| Compound | Symmetry | Theory | Remark | Result |
|---|---|---|---|---|
| NbMo3Pd8 | C2/m | AM05 | - | near-Fermi-level density of states (DOS, window half-width ≈ 0.4 eV) 0.627 states/eV per atom |
| Ir4LuLaB4N2 | Cmmm, no. 65 | HISS | - | near-Fermi-level density of states (DOS, window half-width ≈ 0.4 eV) 0.094 states/eV per atom; GH 110.3 GPa; polycrystalline Young's modulus (Hill) 290.6 GPa; maximum zone-centre vibrational frequency of the computational cell 1163 cm⁻¹; Hill-averaged Poisson ratio 0.318; isotropic aggregate VP 5.620 km/s |
| NbV5 | C2/m | mBEEF | - | near-Fermi-level density of states (DOS, window half-width ≈ 0.4 eV) 1.579 states/eV per atom |
| Co-W-Mo compound CoWMo6 | C2/m, no. 12 | rev-vdW-DF2 | not the ground state | near-Fermi-level density of states (DOS, window half-width ≈ 0.4 eV) 0.879 states/eV per atom; near-EF spin polarization -10.54 %; highest spin moment of any atom 1.362 μ_B |